DFT results

## Bi₄As₂Se₃ [P-3m1]
r2SCAN+rVV10 results
E_f: -0.23 eV atom⁻¹

## Mn₂HF₃ [P2/m]
r2SCAN+U results
shear modulus G: 29 GPa
E-modulus: 78 GPa

## Mg₆Ni₅O₁₂ [P3₁]
r2SCAN+U results
E_f: -2.11 eV atom⁻¹

## Ag [C222₁]
DFT-r2SCAN results
magnetic moment: 0.00 μB per atom